Simulation summary

compound; system; theory; remark; ionisation energy from the bulk band edge (mean of both faces) [eV]
m-HfO2 (-111) slab in vacuum (P21/c, 5 cation layers); with 2 × (O replaced by 2 F) on each face per 44 Å² cell; one-shot HSE06 on r2SCAN+rVV10 orbitals and geometries; "this method missed its lab check; the k-mesh can miss a band edge"; 9.05
a free-standing (111) film of 5 cation layers cut from monoclinic (P21/c) ZrO2; with 1 × (3 O replaced by 2 N) on each face per 49 Å² cell; r2SCAN+rVV10; "the same calculation in HSE06 missed its lab check; the k-mesh can miss a band edge"; 6.59